the (311) cubic Pu₃Ga surface (Pm-3m, cubic) (6.7 Å thick layer) was studied in DFT (PBEsol) (remark: not the ground state), where its average DOS within approximately ±0.2 eV of the Fermi level equals 4.160 states/eV per atom, its spin polarisation of the electronic states near the Fermi level equals 78.62 % and its highest spin magnetic moment among all atomic sites equals 5.304 μB.
monoclinic Ca₂RuSi₂ (C2/m, monoclinic) was studied in r2SCAN+rVV10, where its average DOS within approximately ±0.2 eV of the Fermi level equals 0.483 states/eV per atom.
Within DFT (PBEsol), tetragonal Co₄PdAl₅ (P4/mmm, tetragonal) is found to have an average DOS within approximately ±0.2 eV of the Fermi level of 0.366 states/eV per atom.
Within hybrid DFT (HSE06), a (110) film of V2MoPd (about 11 Å thick, with Ni for the outermost Pd) is found to have an average DOS within approximately ±0.2 eV of the Fermi level of 0.648 states/eV per atom.